Calculated properties

We ran HSE06+D3 on SbSe2 [C2/m] (-1% biaxial strain in the (001) plane) (remark: doubtful: the result may have an error that comes from the set-up or the analysis) and found that its longest Se bond length in the first coordination shell is 2.859 Å.
We ran r2SCAN+D3(BJ) on HfZrTi2S4Se4 [C2/m] (at 3 GPa) and found that its longest Se bond length in the first coordination shell is 2.639 Å and its relative volume change is -6.904 %.